DFT results

With rev-vdW-DF2, we obtain for the dissociation of adsorbed CH3NH2 into adsorbed CH2NH2 and H on Ru(0001) a C–H distance in the transition state, breaking bond of 1.51 Å, a magnitude of the imaginary vibrational wavenumber at the saddle point, slab kept rigid of 990 1/cm, a transition-state net Bader charge of the adsorbate of -0.02 e and a ZPE correction to the forward barrier of -0.17 eV.